Computed values

formula  space group  system  functional  remark  result  experiment
Bi2Sb4Te9  -  2D form, -2% biaxial strain in its plane  HSE06@PBE  -  ionization potential (IP) 5.10 eV  -
Cu2CN2  I4/mmm  -1.5% biaxial strain in the (100) plane  vdW-DF-cx  -  total energy per atom referenced to zero strain 1.502 meV per atom; average in-plane stress (tensile positive) -1.621 GPa  -
NiTeSe  P3m1  +1% uniaxial strain along [0001]  GGA-PBEsol  -  atomic volume 19.5 Å^3/atom  -
Mn2NiO3  P-3m1  -2.4% uniaxial strain along [0001]  rigid-ion Morse (force field)  -  atomic volume 10.2 Å^3/atom  -
HfTiO4  P2_1/m  -  GGA-PBEsol  -  lattice constant a 6.174 Å; b lattice parameter 3.850 Å; c lattice constant 9.294 Å; density 4.367 g/cm³; mean nearest-neighbour (NN) spacing 1.880 Å; β (conventional cell) 91.42 °  HfTiO4 (Pbcn): density 7.21 g/cm³
Mg2STe  P3m1  +1% biaxial strain in the (11-20) plane  GGA-PBEsol  without LO-TO splitting  highest optical phonon frequency at Γ 339 cm^-1  -
Al2AsSb  R3m  +1% uniaxial strain along [11-20]  r2SCAN meta-GGA  without LO-TO splitting  highest optical phonon frequency at Γ 360 cm^-1  -
Ge3Si3N8  P31c  +3% biaxial strain in the (0001) plane  GGA-PBEsol  doubtful  hole effective mass (harmonic mean over directions) 1.266 m₀  -